DFT results

Task: estimate the HSE result for the Ga-Si pair (Ga$_\text{Ge}$–Si$_\text{Ge}$) in germanium (at the experimental lattice parameters, charge state -1, C_3v symmetry).
Answer: Si-Ga bond distance at the defect in the 64-site cell with one k-point 2.390 Å